monoclinic CuF2 (P21/c): theory against experiment

Formation energy
- calculated, LDA: -1.643 eV/atom
- calculated, optB88-vdW: -1.676 eV/atom
- calculated, PBE: -1.512 eV/atom
- calculated, PBE0: -1.866 eV/atom
- calculated, revTPSS: -1.425 eV/atom
- calculated, SCAN: -1.884 eV/atom
- calculated, PET-OMATPES (a learned potential that was trained on r²SCAN), at its own relaxed structure and not DFT's: -1.838 eV/atom
- calculated, HSE06: -1.857 eV/atom
- calculated, r²SCAN+U: -1.879 eV/atom
- calculated, r2SCAN: -1.833 eV/atom
- calculated, PBEsol: -1.479 eV/atom
- calculated, PET-OMat (a learned potential that was trained on PBE), at its own relaxed structure and not DFT's: -1.51 eV/atom
- calculated, PBE+D3: -1.451 eV/atom
- calculated, MACE-MPA-0 (a learned potential that was trained on PBE), at its own relaxed structure and not DFT's: -1.483 eV/atom
- expt.: -131.2 kcal/mol, or -1.896 eV/atom (formation enthalpy, 298 K)
- expt.: -539 kJ/mol, or -1.86 eV/atom (formation enthalpy, 298 K)
- expt.: -542.7 kJ/mol, or -1.875 eV/atom (formation enthalpy, 298 K)
- expt.: -543 kJ/mol, or -1.88 eV/atom (formation enthalpy, 298 K)